Simulation summary

At the HSE06 level, one added water molecule (whole or as two hydroxyls) in amorphous In-Ga-Zn oxide (In:Ga:Zn = 2:3:1) (at a site beside a void where it rests at charge 0 as two hydroxyls, with O bonded to Ga at 1.85 Å, Ga at 2.09 Å, and O bonded to Ga at 1.91 Å, Zn at 2.09 Å, Fermi level at the conduction band minimum, against water vapour) (remark: a learned potential made the glass; not checked against measurements, and a related check on crystals missed; without dispersion; one site in one model) shows a formation energy (charge 0) of -0.55 eV.
According to optB88-vdW//rev-vdW-DF2, the reaction AlH2Cl* → AlHCl* + H* on Ir(111) (remark: the same calculation in rev-vdW-DF2 missed its lab check; a bond is so stretched that an adsorbate may be little more than its pieces) has an activation barrier from the adsorbed reactant of 0.17 eV.
At the r2SCAN-D4//ωB97X-D3(BJ) level, the gas-phase dissociative ionization e⁻ + Ru(PhEt)(C4H6) → Ru(C4H6)⁺ + PhEt + 2 e⁻ (PhEt: ethylbenzene, ligand: butadiene) (remark: not checked against measurements) shows a thermochemical threshold energy at 0 K of 9.48 eV.
According to r2SCAN-D4/SMD//B3LYP-D4 with no outer waters and a literature proton hydration energy, aqueous dissociation ([Co(NH$_{3}$)$_{3}$(H$_{2}$O)$_{3}$]^2+ = [Co(NH$_{3}$)$_{3}$(OH)]^+ + 2 H$_{2}$O + H^+) (remark: the same calculation in ωB97M-V/SMD missed its lab check; the method's mean absolute error on like measurements is 4.0 log units) has a pKa at 25 °C of 6.6.
According to r2SCAN ΔSCF, P on C's site next to P on Si's site in 4H-SiC in P63mc (4H polytype, charge 0, on the C site with 4 Si at 1.88 to 1.90 Å and the Si site with 4 C at 1.88 to 1.89 Å, atom: P with 3 Si at 2.14 to 2.15 Å and 1 P at 2.40 Å, part of the defect) (remark: such values missed their lab check, which had only other elements) has a core-level P 2p binding-energy shift (relative to P on Si's site at charge +1) of -4.10 eV, an initial-state part of the P 2p shift (relative to P on Si's site at charge +1) of -3.86 eV and a final-state (screening) part of the P 2p shift (relative to P on Si's site at charge +1) of -0.24 eV.
According to ωB97X-D3(BJ), gaseous Ir(hfac)(CO)2 (name: dicarbonyl(hexafluoroacetylacetonato)iridium) has a Hirshfeld charge on the Ir atom of 0.10 e, a Hirshfeld charge on the hexafluoroacetylacetonato ligand of -0.19 e and a Hirshfeld charge on each carbonyl ligand of 0.04 e.
According to transition-state theory on rev-vdW-DF2//r2SCAN+rVV10, the reaction HfCp(NMe2)3 → Hf(C5H5)(NMe2)2* + NMe2* (HfCp(NMe2)3 = (cyclopentadienyl)tris(dimethylamido)hafnium) at a full inhibitor layer of butanal (bound by butanal → C4H7O* + ½ H2; 3.8 per nm²) on clean Ru(0001) (surface cell area 1.57 nm², p = 10 Pa) (remark: not checked against measurements; an unconfirmed saddle; the product can fall back, so it assumes a further step that takes 1 s; with estimated vibrations) has a log10 of the net rate per site in s⁻¹, ignoring competing reactions (150 °C) of -33.8, a log10 of the net rate per site in s⁻¹, ignoring competing reactions (250 °C) of -31.3 and a log10 of the net rate per site in s⁻¹, ignoring competing reactions (350 °C) of -29.5.
According to r2SCAN-D4//ωB97X-D3(BJ), an intermediate of the gas-phase ligand exchange Ni(CH2CHCH2)Cp + Al(CH3)2Cl → NiCpCl + Al(CH2CHCH2)(CH3)2 (singlet, both breaking and forming bonds present) (remark: not checked against measurements; spin-contaminated) has an enthalpy at 298 K relative to the separated reactants of -24.9 kJ/mol.
At the PBEsol on HSE06 geometries level, the Y$_{\mathrm{Hf}}$ defect in m-HfO$_{2}$ (charge +1, spin 1, about C1 symmetry, nucleus: O with 3 Hf at 2.05 to 2.16 Å, 2.67 Å from the atom with the most spin) (remark: a lower, rearranged state exists) shows an isotropic ¹⁷O hyperfine coupling a of -3.02 MHz, an axial ¹⁷O hyperfine coupling b (A∥ = a + 2b) of -5.72 MHz, a quadrupole coupling eQVzz/h of ¹⁷O of 0.96 MHz and a net spin on the atom (in its Voronoi cell) of 0.083 electrons.
At the r2SCAN level, wurtzite-type ZnO with strontium substituted on 16.7% of the cation sites (fully relaxed, one Zn$_{40}$Sr$_{8}$O$_{48}$ SQS, uniform switching through the layered hexagonal (P6_3/mmc) structure) (remark: not checked against measurements) shows a switching barrier of 136.2 meV per formula unit, an energy of the reversed state relative to the start, with the dopants left in place of 6.0 meV per formula unit and a spontaneous polarization (half the charge switched along c) of 75.5 μC/cm².
According to HSE06 ΔSCF on r2SCAN+rVV10 geometries, a C atom (in a molecule with no bond to the surface; bonded to 4 C) of intact adsorbed dicobalt hexacarbonyl tert-butylacetylene on amorphous SiO2 with 4.1 OH per nm² (coverage 0.69 per nm²) (remark: not checked against measurements; one small patch, and a learned potential made the glass; the surface is metastable, as it has a lower form) has a core-level C 1s binding-energy shift (relative to C bonded to 4 C in gaseous CCTBA) of -0.85 eV.
According to r2SCAN+rVV10//rev-vdW-DF2, Al(CH3)2F adsorbed on Rh(111) (remark: the same calculation in rev-vdW-DF2 missed its lab check; some starts fell apart, so it may be short-lived; the slab's lower magnetic state isn't used) has an adsorption energy (negative if bound) of -2.42 eV and a formation energy (against Al(s), CH4(g), HF(g) and H2(g)) of -2.42 eV.